Within r2SCAN, TaNbB4 (space group Cmcm) is found to have a spin polarization of the current (negative for minority spin) of 0.0 %, a smallest unscreened plasma frequency for any polarisation direction of 8.16 eV, a maximum directional plasma frequency ωp,max of 8.26 eV, a ρλ product of 6.7 10⁻¹⁶ Ω m², a best-axis ρλ product of 6.6 10⁻¹⁶ Ω m² and a product of bulk resistivity and mean free path along the least favourable axis of 6.8 10⁻¹⁶ Ω m².

HfTaB₄ (space group P6/mmm) was studied in r2SCAN, where its mass per unit volume equals 11.78 g/cc, its atomization energy per atom equals 7.40 eV per atom and its D(EF) equals 0.20 per eV per atom.

Within r2SCAN, Li3H2F (space group Cmcm) is found to have a magnetic moment of 0.0 Bohr magnetons per atom.

LiPt4Be2 (space group P4/mmm) was studied in r2SCAN, where its volume per atom equals 13 Å³/atom.

CaGeP₂Se₆ (space group P2₁) was studied in r2SCAN, where its mass per unit volume equals 4.18 g/cc, its energy relative to competing phases equals 46 meV per atom and its atomization energy per atom equals 3.39 eV per atom.

Within r2SCAN, KTaO3 (space group Pm-3m) is found to have a mass per unit volume of 7.00 g/cc. When KTaO3 (Pm-3m) is measured, the density is 6.97 g/cm³ (perovskite).

NaTaWS₄ (space group Pmma) was studied in r2SCAN, where its computed smallest direct band-gap energy Eg,dir equals 1.58 eV.

Within phonons alone in r2SCAN, at 300 K, La₂MgNi₂ (space group P4/mbm) is found to have a mean free path of conduction electrons at 300 K with the r2SCAN meta-GGA of 2.8 nm.

Within r2SCAN, LaLuAl₂O₆ (space group Pmc2₁) is found to have a mass per unit volume of 7.33 g/cc and an atomization energy per atom of 6.82 eV per atom.

Within PBEsol, Na₅SbS₄Br₂ (space group Amm2) is found to have a computed smallest direct band-gap energy Eg,dir of 2.29 eV.

SrCdO₂ (space group P6₃mc) was studied in r2SCAN, where its E_form equals -2.0 eV per atom.

Within r2SCAN, Th₂RhSiP (space group P6₃/mmc) is found to have a computed band-gap energy of 0.0 eV.